Computed values

crystal & symmetry & system & functional & remark & result \\
\hline
BiPbPtO₆ & No. 149 & - & r2SCAN & - & volume 13.9 Å3/atom \\
PtHfLi₄O₆ & No. 5 & - & PBEsol & doubtful & orientationally averaged effective hole mass (harmonic average) 2.485 m₀ \\
LuCsO₂ & No. 194 & - & r2SCAN & - & ΔHf -2.87 eV/atom \\
GeSi₄C₅ & No. 44 & - & r2SCAN & - & ΔHf -0.22 eV/atom \\
Cu₄Zn₅ & No. 139 & at 4 GPa & PBEsol & - & lowest zone-center optical phonon frequency (negative if imaginary) 108.5 cm⁻¹ \\
AlAuZr & No. 216 & - & rSCAN & - & volume 20.7 Å3/atom \\
Ti₃TaHf₂N₆ & No. 155 & - & PBEsol & - & density of states within about 0.4 eV of the Fermi energy 0.353 states/eV per atom; polycrystalline shear modulus in the Voigt-Reuss-Hill approximation 159.2 GPa; Young's modulus (Voigt–Reuss–Hill average) 404.5 GPa; C11 561.8 GPa; C12 163.7 GPa; C13 145.4 GPa \\
SrNaP & No. 166 & - & PET-OMat-S (machine-learned potential) & - & volume 30.1 Å3/atom \\
K₄SiGeP₄ & No. 23 & +2% uniaxial strain along [001] & HISS & - & calculated direct gap Eg,dir 2.534 eV \\
Sn₂OFBr & No. 67 & +1.8% shear strain between [010] and [001] & r2SCAN & - & nearest-neighbor distance averaged over all atoms 2.417 angstrom; d_min(Sn–first shell) 2.235 angstrom; longest Sn bond length in the first coordination shell 2.645 angstrom \\
In2AlGaB2N6 & P1 & at 3 GPa & PBEsol & - & ε(0) 11.9 \\
Zr2InN & R3m & - & mBEEF & - & density of states within about 0.2 eV of the Fermi energy 0.422 states/eV per atom; average Fermi velocity 4.142 10⁵ m/s \\
InPS3Se & P1 & - & GW (G0W0@HSE06) & - & calculated Eg 3.73 eV \\
CdCaNaAs & No. 216 & - & PET-OMAD-S (machine-learned potential) & without LO-TO splitting & highest phonon wavenumber at q = 0 (without LO–TO splitting) 181 cm⁻¹ \\
Al₃Au₄ & No. 139 & +5.4% shear strain between [110] and [001] & r2SCAN & - & calculated Eg 0.00 eV \\
LiNbO3-type SnMgO₃ & - & - & PBEsol & without LO-TO splitting & highest phonon wavenumber at q = 0 (without LO–TO splitting) 667 cm⁻¹ \\
InGaAlSb3 & P3m1 & - & HSE06 & - & calculated direct gap Eg,dir 0.538 eV \\
TaRbSCl₄ & No. 5 & +2% biaxial strain in the (010) plane & HSE06 & - & calculated Eg 3.47 eV \\
ZrHfMg₂N₄ & No. 10 & +2.4% biaxial strain in the (010) plane & MS1 & - & volume 11.7 Å3/atom \\
SnIn₂Br₂I₂ & No. 12 & - & SevenNet-l3i5 (machine-learned potential) & without LO-TO splitting & highest phonon wavenumber at q = 0 (without LO–TO splitting) 108 cm⁻¹ \\
RuLiBr₆ & No. 148 & - & PBEsol & not the ground state & density of states within about 0.2 eV of the Fermi energy 0.871 states/eV per atom; spin polarisation of the electronic states near the Fermi level -8.62 %; largest local spin magnetic moment μ_spin 0.470 μB \\
TaV₂MoC₄ & No. 160 & - & PBEsol & - & C33 564.9 GPa; C44 235.5 GPa; isotropic Poisson ratio (VRH) 0.239; longitudinal acoustic velocity (polycrystalline average) 8.153 km/s; transverse acoustic velocity vT in polycrystalline form 4.777 km/s; θD from elastic constants 739.8 K \\
Ga₄InMgS₈ & No. 216 & - & r2SCAN & - & ΔHf -0.80 eV/atom \\
CaMg₅N₂Bi₂ & No. 139 & - & MVS & - & orientationally averaged effective hole mass (harmonic average) 0.208 m₀ \\
BiZnCaBaAs & No. 36 & - & HISS & - & electron band mass 0.13 m₀ \\
Zn₃MgSe₃Te & No. 38 & -3% biaxial strain in the (001) plane & DD-r2SCANH & - & calculated Eg 2.57 eV \\
InCaAsO & No. 186 & - & MS-PBEl & - & calculated direct gap Eg,dir 1.025 eV \\
AgInGa4S4Se4 & P-42m & +0.75% shear strain between [110] and [001] & HSE06 & - & nearest-neighbor distance averaged over all atoms 2.400 angstrom; d_min(In–first shell) 2.475 angstrom; longest In bond length in the first coordination shell 2.478 angstrom \\
Hg₅CdS₂Se₄ & No. 1 & +0.5% biaxial strain in the (001) plane & Stillinger-Weber (force field) & without LO-TO splitting & highest phonon wavenumber at q = 0 (without LO–TO splitting) 342 cm⁻¹ \\
AlTi₂N & No. 194 & - & PBEsol & - & density of states within about 0.2 eV of the Fermi energy 0.461 states/eV per atom \\
BeHg3S4 & I-42m & -1% biaxial strain in the (001) plane & PBEsol & - & lowest zone-center optical phonon frequency (negative if imaginary) 29.10 cm⁻¹ \\
YRhPtPd & Pmmm & - & HSEsol+SOC & - & volume 16.2 Å3/atom \\